bare wurtzite ZnO(10-10), ligand transfer O* + MoF6 → O-MoF5* + F*, which hands F to a top Zn atom (originally bonded to 3 O), 1.34 nm² cell by r²SCAN+rVV10 -> new fluorine–zinc bond length in the product 2.07 Å, new molybdenum–oxygen bond length in the product 1.80 Å